With DFT-PBEsol, we obtain for the band of the rock of SiH2 bonded to two Ge (one mode per cell) at the reacting site after the step SiH2(g) → SiH2* (at the two atoms of one dimer (bare Ge and bare Ge)) on bare silicon (001) surface with a 2×1 reconstruction (2.4 nm² cell) (remark: not checked against measurements; the product may have lower forms) an I_IR per cell (E ⊥ surface) of 0.0 km/mol.